Calculated properties

compound & case & functional & remark & result \\
\hline
Cl/Si0.5Ge0.5(100)-(2×1) at a coverage of one Cl on each dimer atom & etch step (*Ge)(*Si)(*SiCl)GeCl + HCl(g) → (*Si)(*SiCl)GeCl2 + *GeH (HCl breaking the Ge-Ge back bond), at the Ge that starts bonded to Cl at 2.16, Si at 2.40, Si at 2.47 and Ge at 2.44 Å, whose 2.44 Å bond breaks, 1.22 nm² cell & r2SCAN+rVV10 & one random arrangement of the alloy & Ge-Cl distance at the transition state (a bond that the reaction forms) 2.47 Å; Ge-H distance at the transition state (a bond that the reaction forms) 1.87 Å; chlorine–hydrogen separation in the transition state for the bond that breaks 1.48 angstrom; scissile Ge–Ge bond length in the transition-state geometry 2.90 angstrom; ν_imag(TS) (lower bound) 569 cm^-1 \\
Si(111) with a single hydrogen atom chemisorbed on each first-layer silicon atom & etch step (*Si)GeHF2 + HCl(g) → *SiH + GeHClF2(g) (HCl breaking the last Ge-Si back bond), 1.15 nm² cell & r2SCAN+rVV10 & - & Ge-Cl distance at the transition state (a bond that the reaction forms) 2.54 Å; Si-H distance at the transition state (a bond that the reaction forms) 1.80 Å; chlorine–hydrogen separation in the transition state for the bond that breaks 1.77 angstrom; germanium–silicon separation in the transition state for the bond that breaks 2.69 angstrom; ν_imag(TS) (lower bound) 807 cm^-1 \\